Calculated properties

formula  space group  case  theory  remark  result  observed
monoclinic Cu2CdGeTe3Se  Cm  electrons as charge carriers  HSE06+SOC  -  maximum S²σ/τ at room temperature for abs(S) ≥ 100 μV/K 2.7 ×10¹⁰ W/(m K² s); maximum S²σ/τ at 600 K for abs(S) ≥ 100 μV/K 9.8 ×10¹⁰ W/(m K² s)  -
K2CuTaSe4  Fddd  electrons  r²SCAN+SOC  -  Seebeck coefficient S at T = 900 K and doping concentration 1e+18 cm⁻³ -758 μV K⁻¹; Seebeck coefficient S at T = 900 K and doping concentration 1e+19 cm⁻³ -560 μV K⁻¹; Seebeck coefficient S at T = 900 K and doping concentration 1e+20 cm⁻³ -362 μV K⁻¹; Seebeck coefficient S at T = 900 K and doping concentration 1e+21 cm⁻³ -163 μV K⁻¹  -
KNaS  Pnma  -  r2SCAN meta-GGA  -  constant-volume specific heat capacity at 298 K 0.757 J g⁻¹ K⁻¹  -
Cr3(PO4)2  P21/c  at 600 K  r²SCAN+U  -  median phonon mean free path for heat conduction 15 nm; median group velocity vg of the heat carriers 3.1 km/s; median lifetime of heat-carrying phonons 3.7 ps  -
alpha-VTeO4  -  -  r²SCAN+U+rVV10 and HSE06  -  frequency of the most intense IR-active phonon 442 cm^-1; intensity of the strongest IR band 898 km/mol; ΣI_IR 5502 km/mol; wavenumber of the highest-lying longitudinal polar phonon 1003 cm^-1  -
trigonal Sr3ZnSb2O9  P-3m1  hole carriers  r²SCAN+SOC  -  Seebeck coefficient S at T = 600 K and doping concentration 1e+18 cm⁻³ 822 μV K⁻¹; Seebeck coefficient S at T = 600 K and doping concentration 1e+19 cm⁻³ 624 μV K⁻¹; Seebeck coefficient S at T = 600 K and doping concentration 1e+20 cm⁻³ 426 μV K⁻¹; Seebeck coefficient S at T = 600 K and doping concentration 1e+21 cm⁻³ 229 μV K⁻¹  -
monoclinic YAg(CO3)2  C2/c  -  r2SCAN meta-GGA  -  Ag RMS displacement per axis at 0 K 0.051 Å; Y RMS displacement per axis at 0 K 0.037 Å; C RMS displacement per axis at 0 K 0.053 Å; O RMS displacement per axis at 0 K 0.066 Å  -
tetragonal Sr2AlO3F  P4/nmm  hole carriers  HSE06+SOC  -  Seebeck coefficient S at room temperature and doping concentration 1e+18 cm⁻³ 592 μV K⁻¹; Seebeck coefficient S at room temperature and doping concentration 1e+19 cm⁻³ 394 μV K⁻¹; Seebeck coefficient S at room temperature and doping concentration 1e+20 cm⁻³ 196 μV K⁻¹; Seebeck coefficient S at room temperature and doping concentration 1e+21 cm⁻³ 38 μV K⁻¹  -
monoclinic ordered SnSe0.25S0.75  Pm  -  r²SCAN+rVV10  -  phonon cut-off frequency ν_max 293 cm^-1; ωLO,max at Γ 293 cm^-1; average phonon frequency 139 cm^-1; Debye temperature from the mean phonon frequency 266 K; maximum phonon gap width Δω_max 13 cm^-1; E_ZPE 25.8 meV per atom  -
monoclinic ordered Bi2Te1.5Se1.5  Cm  hole carriers  HSE06+SOC  -  Seebeck coefficient S at room temperature and doping concentration 1e+18 cm⁻³ 444 μV K⁻¹; Seebeck coefficient S at room temperature and doping concentration 1e+19 cm⁻³ 291 μV K⁻¹; Seebeck coefficient S at room temperature and doping concentration 1e+20 cm⁻³ 132 μV K⁻¹; Seebeck coefficient S at room temperature and doping concentration 1e+21 cm⁻³ 19 μV K⁻¹  -
trigonal ordered Mg0.5Cd0.5Te  P3m1  -  r²SCAN+rVV10 and r²SCAN  signs depend on the cell's orientation  piezoelectric strain tensor component d15 8.5 pC/N; piezoelectric strain tensor component d22 0.6 pC/N; piezoelectric strain tensor component d31 2.8 pC/N; piezoelectric strain tensor component d33 -5.3 pC/N  -
rhombohedral Al2S3 (aluminum sulfide)  R-3c  -  r2SCAN meta-GGA  -  distance to the convex hull 38 meV per atom; cohesion energy 4.42 eV per atom; mass density 2.89 g/cm3  density = 2.36 g/cm³ (γ); Al2S3 (P61): cohesive energy = 4.59 eV per atom (heats of formation)
hexagonal ScS (scandium monosulfide)  P6_3/mmc  -  r2SCAN meta-GGA  -  critical temperature for superconductivity with Coulomb parameter μ* = 0.10 0.10 K; critical temperature for superconductivity with Coulomb parameter μ* = 0.16 0.00 K  -
tetragonal LiHgPO4  P-42_1m  -  HSE06 hybrid DFT  -  high-frequency relative permittivity 3.12; n 1.77; birefringence magnitude 0.134; reflectivity below the band gap 0.077; clamped-ion polarisability 8.47 Å³ per formula unit  -
rhombohedral CoCr(BO3)2  R-3  at 600 kelvin  r²SCAN+U  -  cubic anharmonic force as a percentage of the harmonic force at classical thermal displacements 16; percent 4-phonon contribution to τ⁻¹ of heat-carrying phonons 5; coherences' conductivity κC as a percentage of total lattice thermal conductivity 3  -
NaCHN4·H2O  Pmma  -  r²SCAN+rVV10 and r²SCAN  -  electron Fröhlich coupling constant 5.33; polaronic binding energy of a conduction electron 226 meV; Fröhlich electron-phonon coupling parameter for holes 5.23; binding energy E_pol of a hole polaron 229 meV; effective LO phonon energy ħω_LO 38 meV  -